First-principles data

ZrV2Ru5B2 (P4/mbm)
functional: r2SCAN
formation energy from the elements: -0.34 eV per atom

La2Ni4PdAs3 (P-4m2, #115)
functional: r2SCAN
formation energy from the elements: -0.82 eV per atom